Computed values

Compound & Space group & Case & Method & Remark & Result \\
\hline
NbMoSeTe3 & P3m1 & -3% biaxial strain in the (0001) plane & N12-SX & - & theoretical band gap 0.0 eV \\
ScPtAl & No. 189 & - & hybrid DFT (HSE06) & - & density of states within about 0.2 eV of the Fermi level 0.550 states/eV per atom \\
La2AuZnSi2 & No. 187 & - & hybrid DFT (HSE06) & - & density of states within about 0.2 eV of the Fermi level 0.654 states/eV per atom \\
FeCo3Mn4 & No. 229 & - & hybrid DFT (HSE06) & doubtful & formation energy 0.0 eV/atom \\
ZrNbSb & No. 139 & under biaxial strain of +2% in the (100) plane & hybrid DFT (HSE06) & - & theoretical band gap 0.0 eV \\
K4InIBr4 & I4/m & - & DFT (r2SCAN) & - & electron effective mass 0.36 m_e \\
RuAuBi2O6 & No. 146 & - & WC & - & theoretical band gap 0.0 eV \\
TeSe2 & No. 166 & - & CAM-B3LYP & - & theoretical smallest direct gap 2.432 eV \\
Ca4N2HI & R-3m & - & PET-OMat-S (machine-learned potential) & - & shear modulus (Hill average) 31.75 GPa; Young's modulus (Hill average) 78.56 GPa; elastic constant C11 121.6 GPa; elastic constant C12 34.28 GPa; elastic constant C13 19.18 GPa; elastic constant C33 75.95 GPa \\
InGa3AsN3 & No. 6 & - & DFT (r2SCAN) & - & volume 15 Å³/atom \\
Ag2Fe2SeTe3 & C2 & - & hybrid DFT (HSE06) & not the ground state & formation energy -0.2 eV/atom \\
Ca2Nb2O7 & No. 12 & - & DFT (r2SCAN) & doubtful & electron effective mass 2.55 m_e \\
LaTi2Si2N & I4/mmm & - & HISS & - & volume 17 Å³/atom \\
MgLaCuP2 & No. 156 & - & DFT-PBEsol & - & volume 20 Å³/atom \\
V6PtCd & No. 200 & - & DFT-PBEsol & without LO-TO splitting & highest zone-center phonon 309 cm-1 \\
Pb2ClF5 & No. 107 & - & DFT-PBEsol & - & electron effective mass 0.46 m_e \\